LDA run on Sb2Se2Te, sheet, isotropic in-plane strain of +1.5% finished: calculated E_g (direct) = 0.939 eV